First-principles data

[PBEsol] Ruddlesden-Popper-type Sr4Ti3O10 with barium substituting for 2 of the strontium atoms in 2 formula units, lowest arrangement found, stress-free, space group Cm, the ideal Ruddlesden-Popper cell's axes a ≤ b (remark: not checked against measurements): lattice constant a = 3.916 Å, lattice constant b = 3.916 Å, lattice constant c = 28.147 Å, volume per formula unit = 215.87 Å³, mean bond angle at the anions that join octahedra = 178.0 degrees
[r2SCAN+rVV10] GeS2 (amorphous), one N2 molecule, transition-state structure in one cell's limiting constriction, whose centre lies 2.45 Å from the nearest atom of the undistorted network, shortest contact 3.10 Å from guest N to host S (remark: a learned potential made the glass; the top is approximate, as no saddle converged): Bader charge of the molecule = -0.05 e, bond length in the molecule = 1.113 Å, largest displacement of an atom of the glass = 0.82 Å, strain energy of the glass = 0.39 eV
[rev-vdW-DF2] silicon (100)-(2×1) surface with one OH group and one hydrogen atom per dimer and the groups lined up on one side of the row, band of the bend of OH bonded to Si (mixed with the Si-O stretch of OH bonded to Si; 3 modes per cell) at the reacting site before the step O-H* + HfCl4 → O-HfCl3* + HCl, cell area 1.2 nm²: harmonic wavenumber (intensity-weighted mean) = 892 cm-1
[r2SCAN with HSE06 band edges] MgZn7Se8 (F-43m, cubic), point defect Sn_Se, ordered alloy, 16e, Zn×4 at 2.47 Å on average (remark: may be too deep; such peaks were too low in GaN): emission peak if radiative (electron capture at charge +1) = 0.85 eV
[r2SCAN molecular dynamics] bare wz-ZnO(10-10), recoil ejection of Zn from the surface, Zn recoil at polar 25° from the outward normal, random open azimuth, Zn 0.34 Å below the topmost atom with 3 bonds to surface O atoms, 1.34 nm² slab cell, 0 K (remark: not checked against measurements): outward kinetic energy left to the Zn once it has escaped (estimated after a recoil of 9.671 eV) = 0.27 eV, outward kinetic energy left to the Zn once it has escaped (estimated after a recoil of 10.3 eV) = 1.03 eV
[r2SCAN molecular dynamics] bare TiN(100), one impact of a neutral 25 eV Ar atom, incident along the normal, aimed at a point 0.1 Å from the middle of the widest gap between the top atoms, on a line that passes 1.40 Å from N at the top and 1.58 Å from N at the top, slab at 0 K, depths below the host's highest atom, negative above it (remark: one trajectory, not a mean): gain in potential energy (at 204.4 fs) = 8.15 eV, gain in potential energy (at 246.3 fs) = 7.65 eV
[r2SCAN on r2SCAN+rVV10 geometries] hydroxyl-terminated beta-Ga2O3 (010) surface carrying 5.8 OH/nm² at terminal sites and 5.8 OH/nm² at bridging sites, surface Ga atom (bonded to 4 O, and to O of the adsorbate; 1.9 Å below the adsorbate-free surface's top heavy atom) beside the adsorbed product of the step OH* + MeSO3H → O3SMe* + H2O, adsorbed at an areal density of 0.73/nm² (remark: the product may have lower forms): Bader charge of Ga (ground state) = 1.99 e, Bader charge of Ga (with the core hole, counting its charge) = 2.39 e
[HSE06] 4H-SiC (P63mc), B on C's site next to Be on Si's site, 4H polytype, charge -2, spin 1/2, on the hexagonal site of Si and the quasi-cubic site of C, about Cs symmetry, nucleus: C with 4 Si at 1.87 to 1.91 Å, 3.07 Å from the atom with the most spin, mean of 2 alike: principal ¹³C hyperfine value (smallest in size) = 12.3 MHz, principal ¹³C hyperfine value (middle in size) = 12.5 MHz, principal ¹³C hyperfine value (largest in size) = 24.0 MHz, core-polarization part of the isotropic ¹³C hyperfine coupling = -3.98 MHz
[LC-ωPBE-D3(BJ)/SMD//B3LYP-D4] reaction SiF3-H + OH⁻ in water with N(CH3)4⁺, breaking the Si-H bond, with 3 extra water molecules treated explicitly, 1 mol L⁻¹ preassembled etchant, via an associative pathway (remark: this method missed its lab check): Gibbs energy of the first intermediate relative to the separated reactants (adduct, 25 °C) = -81.3 kJ/mol, Gibbs energy of the second intermediate relative to the separated reactants (adduct, 25 °C) = -48.1 kJ/mol, Gibbs energy of the third transition state relative to the separated reactants (Si-H breaks and 3 H transfers, 25 °C) = 17.5 kJ/mol, Gibbs energy of the product complex relative to the separated reactants (25 °C) = -160.2 kJ/mol
[r2SCAN on HSE06 geometries] HfZrO4 (Pc), Sr on Hf's site next to interstitial H, polar orthorhombic phase, Hf and Zr in alternate (001) planes, charge 0, spin 1/2, about C1 symmetry, nucleus: O with 1 O at 2.08 Å, 1 Hf at 2.09 Å, 1 Zr at 2.10 Å and 1 Sr at 2.32 Å, with the most spin (remark: this charge is never the stable one): quadrupole coupling eQVzz/h of ¹⁷O = -8.99 MHz, net spin on the atom (in its Voronoi cell) = 0.560 electrons
[r2SCAN ΔSCF on r2SCAN+rVV10 geometries] α-cristobalite SiO2(101) with 4.9 single silanols per nm², O atom (in C2H5OSb; bonded to C and Sb) of the adsorbed product of the step O-Sb(OEt)2* + H → O-Sb(OEt)* + EtOH (earlier: Sb(OEt)3 binds at O-H and loses OEt as EtOH), coverage 0.61 per nm² (remark: its lab check passed, but had no case like this; the product may have lower forms; less sure, as electrons probably drifted into a level that the hole pulls down): core-level O 1s binding energy (from the vacuum level of the adsorbate-free surface, calibrated to one measured line) = 536.71 eV, core-level O 1s binding-energy shift (relative to the substrate's own line) = -1.27 eV, final-state (screening) part of the O 1s shift (relative to the substrate's own line) = -0.71 eV
[HSE06] substitutional B at the Si site near the interface between SiO2 and the polar faces of 4H-SiC, 1.5 Å into the amorphous SiO2 from interface 2, the C face, (000-1), of 4H-SiC against SiO2, at a site bonded to 1 C + 3 O (remark: one site in one model; this method missed its lab check): transition level above valence band of amorphous SiO2 (0/-1) = 3.41 eV, transition level below conduction band of amorphous SiO2 (0/-1) = 4.06 eV
[LAK on r2SCAN geometries] indium gallium oxide (amorphous, 1 In per 1 Ga), O atom (bonded to 3 In and 1 Ga; 2.85 Å from the defect) at an O vacancy holding one H (charge -1; as H on metal; the missing O was bonded to 2 In and 2 Ga; nearest metals Ga at 2.3 Å, In at 2.3 Å, Ga at 2.5 Å, In at 2.7 Å and Ga at 2.8 Å) (remark: such values missed their lab check; a learned potential made the glass; it may ionize in a larger cell; metals trap two of the electrons, and in HSE06 such forms are almost never as stable as charge +1): quadrupole coupling C_Q of ¹⁷O = -3.14 MHz
[PBEsol on rescaled r2SCAN geometries] Co (Fm-3m, cubic), interstitial H paired with interstitial O, supercell size: 108 sites (remark: not checked against measurements): binding energy (of the most stable configuration found, positive if they attract) = -0.010 eV
[ωB97X-D3(BJ)] the transition state of the gas-phase protolysis Nb(N(CH3)2)5 + CH3CH(CH3)OH → Nb(CH3CH(CH3)O)(N(CH3)2)4 + HN(CH3)2, singlet path: Nb-N distance (breaking bond) = 2.24 Å, Nb-N Mayer bond order (breaking bond) = 0.55, H-O distance (breaking bond) = 1.09 Å, H-O Mayer bond order (breaking bond) = 0.63, Nb-O distance (forming bond) = 2.29 Å, Nb-O Mayer bond order (forming bond) = 0.42
[r2SCAN with semicore states] amorphous In-Zn oxide (In:Zn = 2:1), O atom (bonded to 4 In at 2.11 to 2.33 Å), defect-free, quenched sample 3 (remark: such values missed their lab check; a learned potential made the glass; the sign means little, as η is near 1): quadrupole coupling C_Q of ¹⁷O = 2.22 MHz
[r²SCAN] diffusion of the interstitial O along the coincidence interface of Al-terminated θ-CuAl2(001) with Ta-terminated WC-type TaN(0001), 3:15 coincidence cell, rotation angle 15°, TaN strained by 0.1% and -3.7% (remark: this method missed its lab check; an idealized interface): segregation energy from the same defect in bulk CuAl2 (negative if bound) = -0.76 eV
[harmonic transition-state theory on r2SCAN+rVV10//rev-vdW-DF2] the reaction HCO* → CH* + O* on Al/Ru-terminated RuAl(110) (remark: the same calculation in rev-vdW-DF2 missed its lab check on barriers; the slab's lower magnetic state isn't used): log10 of the forward rate constant in s⁻¹ (200 °C) = 7.5, log10 of the forward rate constant in s⁻¹ (300 °C) = 8.5, log10 of the forward rate constant in s⁻¹ (400 °C) = 9.2, log10 of the backward rate constant in s⁻¹ (300 °C, per site at unit coverages) = -1.1
[HSE06] H_i in a-InGaSnZnO (In:Ga:Sn:Zn = 2:1:1:2), average over sites (remark: a learned potential made the glass; not checked against measurements; the RPA puts such levels lower in energy): transition level below conduction band (+1/-1, counting only the hydride at -1) = -1.09 eV
[PBEsol ΔSCF on r2SCAN geometries] bixbyite Sc2O3, Zr_Sc–Zr_Sc center, charge 0, on the Sc site with 6 O at 2.08 to 2.16 Å, atom: O with 2 Sc at 2.05 to 2.16 Å and 2 Zr at 2.09 to 2.11 Å, 2.1 Å from the defect (remark: such values missed their lab check): core-level O 1s binding-energy shift (relative to the perfect crystal) = 0.47 eV
[optB88-vdW//rev-vdW-DF2] the reaction HCOOH* + F* → HCOO* + HF* on Ru(0001) precovered with 11.8 F per nm², 1.02 nm² cell (remark: the same calculation in rev-vdW-DF2 missed its lab check on clean surfaces' barriers; an adsorbed state may be short-lived; only an estimate, as no saddle converged): reverse activation barrier from the separately adsorbed products = 1.18 eV
[RPBE//rev-vdW-DF2] dissociation Si3H8* → SiH3SiHSiH3* + H* on the mixed Ru/Si-terminated RuSi(110) surface (CsCl structure) precovered with 2.1 tmm per nm², 0.97 nm² cell, tmm: trimethylenemethane (remark: the barrier may be far too high, as the path may not begin at the reactant's lowest pose): energy of the transition state relative to the gas-phase reactant = -0.62 eV
[r2SCAN+rVV10] TiSi2O6 (amorphous), reaction Ti-O + NH3 → Ti-NH2 + H-O of one molecule with one Ti-O bond, at one 1.82 Å bond selected for a low transition-state energy, attacked Ti coordinated by 6 O, leaving O by 1 Si and 1 Ti, Ti–O–Si angle 140° (remark: a learned potential made the glass; the attacked bond doesn't fully break): theoretical gap of the cell at Γ (at the transition state) = 3.39 eV, theoretical gap of the cell at Γ (in the product) = 3.49 eV
[LDA] Ruddlesden-Popper Sr5Ti4O13 with 1 Ca for Sr in 2 formula units, stress-free, space group P1, the ideal Ruddlesden-Popper cell's axes a ≤ b, single domain at 0 K and fixed strain (remark: the same calculation in r2SCAN+rVV10 missed its lab check; the cell is polar, so this may be a frozen ferroelectric's response): permittivity between fields of ±1 MV/cm (along a) = 145, polarization induced by 1 MV/cm (along a, in the stiffer sense) = 12.42 μC/cm², energy density stored at 1 MV/cm (along a, in the stiffer sense) = 5.10 J/cm³, polarization induced by 1 MV/cm (along a, in the softer sense) = 13.08 μC/cm², energy density stored at 1 MV/cm (along a, in the softer sense) = 5.40 J/cm³